Computed values

| crystal | system | method | core-level Ir 4f7/2 binding energy (from the Fermi level, calibrated to one measured line) [eV] | core-level Ir 4f7/2 binding-energy shift (relative to the substrate's own line) [eV] |
|---|---|---|---|---|
| clean Ir(111) surface | surface Ir atom (bonded to 9 Ir, and to O of the adsorbate; level with the adsorbate-free surface's top heavy atom) beside intact adsorbed H2O, coverage 0.98 per nm² | RPBE ΔSCF on r2SCAN+rVV10 geometries | 60.61 | -0.19 |